With r2SCAN, we obtain for orthorhombic U3Fe4Ge4 (uranium iron germanide) (space group Immm) a density of 10.49 g/cm³, an energy above competing phases of 8 meV/atom, a cohesive energy of 4.88 eV/atom and a states at Fermi level of 0.88 per eV per atom.
With r2SCAN, we obtain for monoclinic TcI2Cl2 (space group P2/c) a density of 4.06 g/cm³, an energy above competing phases of 10 meV/atom and a cohesive energy of 2.87 eV/atom.
Calculations on tetragonal Pt2CuAl intermetallic (space group I4/mmm) with r2SCAN yield a density of 14.50 g/cm³, an energy above competing phases of -51 meV/atom, a cohesive energy of 5.47 eV/atom and a states at Fermi level of 0.23 per eV per atom.
Calculations on triclinic FeHfB2O6 (space group P-1) with PBE yield a density of 5.68 g/cm³, an energy above competing phases of 62 meV/atom and a cohesive energy of 6.64 eV/atom.